Calculated properties

We ran SevenNet-l3i5 (machine-learned potential) on Ti3Ag3Ni2 (R-3m) (remark: without LO-TO splitting) and found that its highest-frequency Γ mode without LO–TO splitting is 242 1/cm.

When LuSe (P6_3/mmc, #194) is calculated with r²SCAN, the density of states within about 0.2 eV of the Fermi energy is 0.287 states/eV per atom.